DFT results

formula, space group, theory, remark, energy relative to the composition-weighted average of Nb3Si and Nb3Pb in their Pm-3n forms [meV per atom]
PbNb6Si, Pm-3, DFT-PBE, doubtful: it includes the strain energy of another functional's geometry, 33.38